DFT results

We ran HSE on a Sc–N defect pair (Sc_Al–N_i) in wurtzite aluminum nitride (charge 0, spin 1/2, about Cs symmetry, nucleus: Sc with 6 N at 2.03 to 2.78 Å, part of the defect, 2.08 Å from the atom with the most spin) (remark: transition-metal guests' couplings missed their lab check) and found that its a_iso(⁴⁵Sc) is -12.9 MHz and its b(⁴⁵Sc) (where A∥ = a + 2b) is 0.92 MHz. We ran r²SCAN on HSE06 geometries on a C–Sc defect pair (C_O–Sc_Hf) in HZO [Pc, #7] (polar orthorhombic phase, Hf and Zr in alternate (001) planes, charge +2, spin 1/2, on the O site with 1 Hf and 2 Zr at a mean 2.11 Å, about C1 symmetry, nucleus: Sc with 6 O at 2.04 to 2.17 Å and 1 C at 2.26 Å, part of the defect, 2.26 Å from the atom with the most spin) (remark: transition-metal guests' couplings missed their lab check) and found that its a_iso(⁴⁵Sc) is 19.1 MHz and its b(⁴⁵Sc) (where A∥ = a + 2b) is 13.3 MHz.